First-principles data

alpha-quartz GeO2 (space group P3121) was studied in HSE06+BSE, where its refractive index at 589 nm including excitonic effects equals 1.844. Experiment gives it a refractive index of 1.735 (quartz).

Within HSE12, Ru2AlGa (space group P4/mmm) is found to have a compression modulus of 234 GPa.